DFT-r2SCAN predicts that RuNiPt5Al in Pmm2 has a density of 16.80 g/cm³, a mean distance to the nearest neighbour of 2.685 Å, a lattice constant a of 4.491 Å, a lattice constant b of 5.417 Å, a lattice constant c of 4.721 Å and a mean distance from the Pt site to its 12 nearest neighbours of 2.730 Å. DFT-PBEsol predicts that La3Rh2ZnGa2 in Ima2 has a density of 7.735 g/cm³, a mean distance to the nearest neighbour of 2.809 Å, a lattice constant a of 8.118 Å, a lattice constant b of 12.42 Å and a lattice constant c of 7.046 Å. r2SCAN+D3(BJ) gives C7H3F2Bi in P2_1/m a density of 3.197 g/cm³, a mean distance to the nearest neighbour of 1.298 Å, a lattice constant a of 3.499 Å, a lattice constant b of 7.535 Å, a lattice constant c of 13.20 Å and a β of the conventional cell of 94.02 °. DFT-r2SCAN gives ZnMnPd6 in P4/mmm a density of 10.69 g/cm³, a mean distance to the nearest neighbour of 2.745 Å, a lattice constant a of 3.890 Å, a lattice constant c of 7.790 Å and a mean distance from the Mn site to its 12 nearest neighbours of 2.758 Å.